Computed values

compound  space group  case  functional  calculated band gap Eg [eV]
In2BiSbS2  Cm  -2% axial strain in the [010] direction  DD-r²SCANH  1.66
Pt5Se6Te4  P3m1  +1.5% axial strain in the [11-20] direction  HSE06+D3(BJ)  0.00